orthorhombic ScHfMo2Ga2 (space group Amm2, #38) / GGA-PBE (remark: doubtful: the average over energy may be far from the value at the Fermi level itself, and can even change the other way) / density of states within about 0.4 eV of the Fermi energy 0.709 states/eV per atom